Computed values

When a Si3Ge2Sn(100) slab (No. 44) (slab thickness 8.0 Å, H-passivated) is calculated with DFT-PBEsol, the theoretical minimum direct band gap is 0.807 eV.